Simulation summary

tetragonal CsAuI3 perovskite (I4/mmm) by r²SCAN+rVV10, averaged at 300 K => avg. m$_h$* 0.20 m0
PbGe$_2$S$_4$ (Ama2) by r²SCAN+rVV10 => net magnetic moment μ 0.00 μB per atom
MnLi$_3$O$_3$F (Pmmm) by r²SCAN+U => net magnetic moment μ 0.00 μB per atom
ZnZr$_5$Sb$_3$ (P6$_3$/mcm) by PBEsol, Reuss's bound at 300 K => PBEsol Reuss bulk modulus K$_R$ at 300 K 121.8 GPa